Simulation summary

Ga2BSbAs2 (#156) | DFT-r2SCAN | unit-cell parameter a 3.904 Å | cell parameter along the c axis 9.653 Å | density 5.497 g/cm^3 | average nearest-neighbor distance ⟨dNN⟩ 2.298 Å | minimum distance between any two atoms 2.084 Å
Zr2HfCN2 (#156), N-site P (next to 3 Hf and 3 Zr), dopant: P, 25% | DFT-PBEsol | average DOS within approximately ±0.4 eV of the Fermi level 0.288 states/eV per atom
Be2MgAs2 (#164), (11-20) slab, 3.8 Å slab | DFT (LDA) (remark: doubtful: it includes the strain energy of another functional's geometry) | specific surface energy 0.76 J/m2
Si3Ge2Sn (#156), Ge-site As (next to 4 Si), ε_biaxial = +1%, strain plane (0001) in the ordered-cell basis, doping level 1/8 | DFT-HSE06 (remark: doubtful) | total magnetic moment per cell 0.000 Bohr magnetons | highest spin moment of any atom 0.005 Bohr magnetons
ZrPtS2Se2 (Pm), sheet, 1 layer | rev-vdW-DF2 | theoretical direct band gap 0.965 eV
ordered PtGe0.5Si0.5 (#31), (100) slab, 9.1 Å slab | rSCAN | work function φ 5.00 eV
PbGe3SeSTe2 (#6), Se-site Br, substituted fraction x = 1/4 | DFT-PBE | unit-cell parameter a 6.151 Å | length of lattice vector b 4.178 Å | cell parameter along the c axis 8.631 Å | average nearest-neighbor distance at the 6-coordinate dopant site 3.147 Å | atomic volume change ΔΩ/Ω0 0.974 %
NiAsSe (#198), neutral Ni-on-As antisite, vs. pure elements, 24 atoms/cell | DFT-PBE | energy of formation 1.60 eV
ordered GaP0.5Sb0.5 (#31), (100) slab, 4.1 Å slab | DFT-PBE | average nearest-neighbor distance ⟨dNN⟩ 2.399 Å | vertical distance between the film's topmost and bottommost nuclei 2.962 Å | minimum distance between any two atoms 2.314 Å
Nb2CSn MAX phase, C-site Cl, substituted fraction x = 1/8 | MACE-MPA-0 (machine-learned potential) | energy of substitution 2.88 eV
Cd2AsCl (#156), (11-20) slab, 6.6 Å slab | DFT-PBEsol | IP 5.31 eV
ordered Ga0.5Al0.5P (#31), neutral native Al interstitial, supercell of 32 atoms | DFT-PBE | largest host-atom relaxation distance 0.141 Å
Ti3WC4 (#166), (11-20) slab, 4.6 Å slab | DFT-PBEsol | average DOS within approximately ±0.2 eV of the Fermi level 0.534 states/eV per atom
Si3CSn2 (#156), Si-site Bi (next to 1 Si and 3 Sn), substituted fraction x = 1/12 | DFT-PBEsol | average DOS within approximately ±0.4 eV of the Fermi level 0.222 states/eV per atom
SiTe2 (P-3m1), sheet, 5 layers | DFT (LDA) | energy of cleavage 0.20 J/m2
LuLaO3 (#156) | HSE06@PBE | theoretical bandgap energy 6.05 eV [experimental value: LuLaO3 (perovskite, Pnma): optical gap 5.6 eV]
ordered AlP0.25As0.5Sb0.25 (#160) | DFT-PBE (remark: doubtful) | average electron effective mass 0.34 mₑ
ordered NbMo0.5W0.5S2Se2 (#6) | r²SCAN+D3(BJ) | density 6.291 g/cm^3 | average nearest-neighbor distance ⟨dNN⟩ 2.458 Å | unit-cell parameter a 5.755 Å | length of lattice vector b 3.325 Å | cell parameter along the c axis 12.55 Å | conventional unit cell angle β 90.46 degrees
ordered PdSi0.25Ge0.75 (#6) | AM05 (remark: doubtful: it includes the strain energy of another functional's geometry) | enthalpy of mixing ΔH_mix from the Pnma end members PdSi and PdGe 4.363 meV per atom
InAlGaScO6 (#146), Al-site Si, substituted fraction x = 1/4 | MACE-MPA-0 (machine-learned potential) | energy of substitution 1.23 eV
ordered HfSi0.5Ge0.5 (#47) | SCAN | theoretical bandgap energy 0.00 eV
PbMgO2 (#99), nanosheet, thickness of 4 layers | DFT-PBE (remark: doubtful) | IP 4.25 eV
AuPd2Mn3 (#65), (010) slab, 18.1 Å slab | DFT-PBEsol | specific surface energy 1.76 J/m2
akimotoite (MgSiO3), (11-20) slab, 9.4 Å slab | PBE+D3 | E_vac − E_CBM 2.98 eV
L12 Cu3Pd (#221), (111) slab, 4.3 Å slab | PW91 | average DOS within approximately ±0.2 eV of the Fermi level 0.403 states/eV per atom
WS2 (#194), neutral W monovacancy, supercell size: 24 atoms, chemical potential limit: S-rich | PBE+D3(BJ) | energy of formation 3.56 eV
Mg2ZnO3 (P-3m1), neutral Mg-on-Zn antisite, 24-atom cell, from the pure elements | WC (remark: doubtful: it includes the strain energy of another functional's geometry) | energy of formation -2.72 eV
Mg2Mn3AlSe8 (R-3m), Ga substituting for Mg, 1 in 4 | vdW-DF-cx | average DOS within approximately ±0.4 eV of the Fermi level 0.392 states/eV per atom | degree of spin polarisation around EF 50.87 % | total magnetic moment per cell 24.55 Bohr magnetons | highest spin moment of any atom 3.993 Bohr magnetons
ordered In0.75Ga0.25Te0.25Se0.75 (#156), In-site Si (next to 1 In and 3 Se), dopant: Si, 16.7% | PBE+rVV10L (remark: doubtful) | total magnetic moment per cell 0.184 Bohr magnetons | highest spin moment of any atom 0.040 Bohr magnetons
ordered Li2La2Si0.5Ge2.5 (#8) | PET-MAD-S 1.6 (machine-learned potential) | Hill-averaged shear modulus GH 38.74 GPa | VRH-averaged elastic modulus E 94.74 GPa | max. Γ phonon freq. (computed cell) 424.3 cm-1 | enthalpy of mixing ΔH_mix from the Cmcm end members Li2La2Ge3 and Li2La2Si3 -6.541 meV per atom | VRH Poisson's ratio 0.223 | isotropic aggregate VP 4.512 km s⁻¹
PdK2Cl6 (#225), Cl-site S, dopant: S, 4.17% | DFT-PBE | total magnetic moment per cell 1 Bohr magnetons | highest spin moment of any atom 0.514 Bohr magnetons
Al (#225), (110) slab, 9.9 Å slab | PET-MAD-S 1.6 (machine-learned potential) | specific surface energy 1.13 J/m2 [experimental value: Al (Fm-3m): mean surface energy 0.98 J/m²]